NbN [Fm-3m, #225], in compression along [100], other stresses relaxed by r2SCAN (remark: in r2SCAN the structure is unstable, or nearly so, even before it's strained) → d_min(Nb–N) at peak stress (neighbor pairs of the unstrained lattice) 1.69 Å, largest separation of initially neighbouring niobium and nitrogen atoms at the highest stress reached 2.47 Å